Computed values

Q: What does r²SCAN give for LaNiZn11 (space group #12)?
A: The room-temperature resistivity is 24.6 micro-ohm cm.

Task: estimate the GGA-PBEsol result for HoRu2SiC (space group Cmcm).
Answer: room-temperature resistivity 37.1 micro-ohm cm

Task: estimate the GGA-PBEsol result for scandium monogermanide (space group #63).
Answer: room-temperature resistivity 19.6 micro-ohm cm

Task: estimate the r²SCAN result for V2ZnC (space group P63/mmc).
Answer: room-temperature resistivity 57.0 micro-ohm cm

Q: What does r²SCAN give for Ti5B6 (space group #65)?
A: The room-temperature resistivity is 16.9 micro-ohm cm.

Task: estimate the GGA-PBEsol result for LuBeGe (space group #187).
Answer: room-temperature resistivity 14.6 micro-ohm cm

Task: estimate the GGA-PBEsol result for γ-MoC (space group P-6m2).
Answer: room-temperature resistivity 7.6 micro-ohm cm
In experiments on MoC (fcc, Fm-3m), the resistivity is 49 μΩ cm.

Task: estimate the GGA-PBEsol result for BaNb7O9 (space group #123).
Answer: room-temperature resistivity 33.7 micro-ohm cm